DFT results

We ran rVV10 on ordered W0.125Mo0.875 (Fm-3m, cubic) and found that its formation energy is 0.43 eV per atom. When PbCu6Pt (P-6m2, hexagonal) is calculated with r²SCAN-L (remark: doubtful: it includes the strain energy of another functional's geometry), the formation energy is 0.06 eV per atom.